{"compound": "LaCuW2O8", "space_group": "P-1", "method": "r2SCAN", "electron density of states mass [m_e]": 3.0, "effective density of conduction states at 300 K [per cm³]": 1.3e+20, "distance to the next conduction band [eV]": 0.50, "hole mass [m_e]": 4.6, "hole density of states mass [m_e]": 4.6, "effective density of valence states at 300 K [per cm³]": 2.5e+20}